1. bismuth selenide Bi2Se3 [R-3c, no. 167]: rev-vdW-DF2 theoretical bandgap 0.63 eV [measured: Bi2Se3 (phase not stated): band gap = 0.3 eV (approximate value)]
2. InHCl [I4/mmm, no. 139]: GLLB-SC theoretical direct gap E_g,dir 4.756 eV
3. intermetallic Ag5Al3 [P4/mmm, no. 123]: PBEsol DOS within ~0.2 eV of E_F 0.268 states/eV per atom
4. strontium oxide SrO3 [Aea2, no. 41], sheared by +4.5% between the [100] and [010] axes: r²SCAN+D4 total energy per atom referenced to zero strain 2.941 meV atom⁻¹, τ 1.487 GPa
5. LaAs2O4I [P4/mmm]: HLE17 DOS within ~0.2 eV of E_F 0.073 states/eV per atom
6. PdPtAgZn [I4/mmm]: SevenNet-0 (machine-learned potential) formation energy -0.34 eV per atom
7. cubic Ba2BiTaO6: r2SCAN cell volume per atom 15.9 Å3/atom
8. yttrium zirconium antimonide YZrSb [P4/nmm, no. 129]: GAM cell volume per atom 25.5 Å3/atom
9. aluminum nitride AlN [F-43m, no. 216], uniaxial strain ∥ [111]: +1.5%, transverse dimensions constant: PBE0 theoretical bandgap 5.23 eV [measured: unstrained AlN (zincblende, F-43m): band gap = 5.34 eV]
10. intermetallic MgYPdAg [R3m, no. 160], lattice parameters set to MgLaPdAg values: PBEsol DOS within ~0.2 eV of E_F 0.605 states/eV per atom, average band velocity magnitude at E_F 5.384 10⁵ m/s, free-carrier plasma energy averaged over all directions 5.213 eV, ħω_p,ab 5.820 eV, c-axis unscreened plasma energy 3.713 eV, direction-averaged ρλ 12.48 10⁻¹⁶ Ω m²
11. A15 Ti3Au: PBEsol formation energy -0.42 eV per atom
12. BaSrSeSO8 [P3m1]: HSE06 (remark: doubtful: it includes the strain energy of another functional's geometry) mixing enthalpy with respect to P-3m1 BaSrS2O8 and P-3m1 BaSrSe2O8 5.837 meV atom⁻¹
13. In4AlAs5 [Imm2]: r2SCAN (remark: without LO-TO splitting) highest Γ-point phonon frequency 341 cm^-1
14. In4N3Sb [Pmm2, no. 25]: PET-MAD-S 1.6 (machine-learned potential) lowest Γ-point phonon frequency excluding acoustic modes (imaginary reported as negative) 56.52 cm^-1
15. intermetallic MgInSc2Ni [Cmcm, no. 63]: MACE-MPA-0 (machine-learned potential) cell volume per atom 20.1 Å3/atom
16. InAl2PN2 [P3m1]: r2SCAN lowest Γ-point phonon frequency excluding acoustic modes (imaginary reported as negative) 88.33 cm^-1
17. Rb2NiBr5 [I4mm]: r2SCAN lowest Γ-point phonon frequency excluding acoustic modes (imaginary reported as negative) 29.10 cm^-1
18. Tl2Au4SbBi [Fmmm, no. 69]: PBEsol (remark: doubtful) DOS within ~0.2 eV of E_F 0.426 states/eV per atom
19. Zn2Sn2AsBiSb2 [C2, no. 5]: PBEsol DOS within ~0.2 eV of E_F 0.039 states/eV per atom
20. intermetallic Sr2AuAl [R3m, no. 160]: vdW-DF2 cell volume per atom 37.1 Å3/atom
21. intermetallic IrCu [R-3m, no. 166]: PBEsol+SOC DOS within ~0.2 eV of E_F 1.059 states/eV per atom
22. Sn5Ge4Si3 [P3m1, no. 156]: LDA formation energy 0.13 eV per atom
23. zinc blende CdSe, ε_biax = -3% in the (110) plane, all other strains zero: bond-order (force field) (remark: without LO-TO splitting) highest Γ-point phonon frequency 249 cm^-1 [measured: unstrained CdSe (zincblende, F-43m): zone-centre TO phonon = 169 cm⁻¹ (300 K)]
24. AgPS [Pnma, no. 62], P = 4.5 GPa: LDA cell volume per atom 18.6 Å3/atom
25. zirconium niobium tin antimonide ZrNbSn2Sb2 [P4mm, no. 99]: PBEsol DOS within ~0.2 eV of E_F 0.321 states/eV per atom, G_VRH 69.11 GPa, isotropic Young's modulus in the Voigt–Reuss–Hill (VRH) scheme 170.5 GPa, single-crystal elastic constant C11 177.9 GPa, single-crystal elastic constant C12 88.14 GPa, single-crystal elastic constant C13 50.70 GPa
26. barium iron cobalt phosphide BaFeCoP2 [I-4m2, no. 119]: rMS-RPBEl cell volume per atom 17.7 Å3/atom
27. Cd8S6SeTe [R3m, no. 160], uniaxial strain ∥ [0001]: +2%, transverse dimensions constant: Stillinger-Weber (force field) lowest Γ-point phonon frequency excluding acoustic modes (imaginary reported as negative) 28.86 cm^-1
28. intermetallic MgHfIrIn [F-43m, no. 216]: HSE06 cell volume per atom 17.6 Å3/atom
29. Cu2Sc2SO3 [Cm, no. 8]: r2SCAN average Sc-site bond length (first coordination sphere) 2.122 Å
30. Sr3BeN2O [P4/mmm, no. 123]: BLYP formation energy -1.53 eV per atom
31. Cu2InGaTe2Se2 [P1, no. 1]: PBEsol G_VRH 24.46 GPa, isotropic Young's modulus in the Voigt–Reuss–Hill (VRH) scheme 64.51 GPa, Poisson's ratio ν_H in the Hill approximation 0.319, polycrystalline P-wave velocity 3.934 km s⁻¹, speed of sound (shear waves, polycrystal) 2.029 km s⁻¹, Debye temperature from elastic constants 230.3 K
32. barium strontium calcium telluride BaSr2CaTe4 [P2/m, no. 10]: PBEsol directional harmonic mean hole mass ⟨1/m_h*⟩⁻¹ 0.358 m_e, G_VRH 21.03 GPa, isotropic Young's modulus in the Voigt–Reuss–Hill (VRH) scheme 52.73 GPa, Poisson's ratio ν_H in the Hill approximation 0.254, polycrystalline P-wave velocity 3.596 km s⁻¹